Simulation summary

revPBE run on orthorhombic Sr2OCl2 (space group Cmmm, #65) (remark: doubtful) finished: reciprocal of the direction-averaged inverse hole effective mass = 2.232 mₑ
PBE+D4 run on monoclinic In4AlGaN6 (space group Cm, #8) finished: reciprocal of the direction-averaged inverse hole effective mass = 0.195 mₑ